{"formula": "rhombohedral GeBi2S4", "sg": "R-3m", "xc": "DD-RSH-CAM", "calculated band-gap energy [eV]": 1.03}
{"formula": "trigonal ReVS3Se", "sg": "P3m1", "xc": "r2SCAN+D3(BJ)", "formation energy [eV atom⁻¹]": -0.71}
{"formula": "tetragonal AgAl2AsTe2", "sg": "I-4m2", "xc": "r2SCAN", "formation energy [eV atom⁻¹]": -0.46}
{"formula": "monoclinic zirconium titanium telluride ZrTiTe4", "sg": "P2/m", "case": "-1.2% biaxial strain in the (100) plane", "xc": "LDA", "remark": "without LO-TO splitting", "highest optical phonon frequency at Γ [cm-1]": 259}
{"formula": "rhombohedral Pb2SeTe", "sg": "R-3m", "case": "-1.5% biaxial strain in the (0001) plane", "xc": "CHGNet 0.3.0 (machine-learned potential)", "min. optical phonon freq. at Γ (imag. as negative) [cm-1]": 11.93}
{"formula": "trigonal Sn2GeC5", "sg": "P3m1", "xc": "r2SCAN", "calculated band-gap energy [eV]": 0.00}
{"formula": "rhombohedral RbAuICl", "sg": "R3m", "xc": "optPBE-vdW", "remark": "doubtful: it relaxed to a cell whose proportions differ from the given one's by over 8%", "formation energy [eV atom⁻¹]": -1.11}
{"formula": "orthorhombic barium magnesium silicide BaMgSi", "sg": "Pnma", "observed": "BaMgSi (anti-PbFCl type, P4/nmm): density 3.76 g/cm³ (from cell volume, X-ray)", "xc": "r2SCAN", "unit-cell parameter a [Å]": 8.225, "lattice parameter b [Å]": 4.784, "c-axis lattice parameter [Å]": 8.473, "crystallographic density Dx [g cm⁻³]": 3.780, "mean nearest-neighbour distance [Å]": 3.014}
{"formula": "RuNi2Cu", "sg": "P-6m2", "case": "-1.5% uniaxial strain along [1-100]", "xc": "HISS", "calculated band-gap energy [eV]": 0.00}
{"formula": "triclinic Cd2SnPbPAs3", "sg": "P1", "xc": "PET-OMAD-S (machine-learned potential)", "cell volume per atom [Å³/atom]": 27.9}
{"formula": "trigonal SnGe4C7", "sg": "P3m1", "xc": "vdW-DF3-opt1", "cell volume per atom [Å³/atom]": 11.5}
{"formula": "tetragonal Mg2Y3Sc intermetallic", "sg": "P4/mmm", "case": "-1.5% uniaxial strain along [100]", "xc": "PBEsol", "min. optical phonon freq. at Γ (imag. as negative) [cm-1]": 67.40}